First-principles data

Task: estimate the r2SCAN meta-GGA result for interstitial arsenic in diamond cubic silicon (defect charge of -1) (remark: such values missed their lab check; one k-point can split like atoms by about 0.3 eV; the frozen core may make Si's shifts 10 to 20% too large).
Answer: Si 2p binding-energy shift from the defect-free crystal in the initial-state approximation (average of 2 atoms 2.3 Å from the defect center) -0.54 eV, Si 2p binding-energy shift from the defect-free crystal in the initial-state approximation (average of 2 atoms 2.6 Å from the defect center) -0.19 eV, Si 2p binding-energy shift from the defect-free crystal in the initial-state approximation (average of 2 atoms 2.9 Å from the defect center) -0.20 eV, Si 2p binding-energy shift from the defect-free crystal in the initial-state approximation (average of 2 atoms 3.4 Å from the defect center) -0.34 eV, Si 2p binding-energy shift from the defect-free crystal in the initial-state approximation (average of 2 atoms 3.5 Å from the defect center) -0.18 eV and Si 2p binding-energy shift from the defect-free crystal in the initial-state approximation (average of 2 atoms 3.6 Å from the defect center) -0.22 eV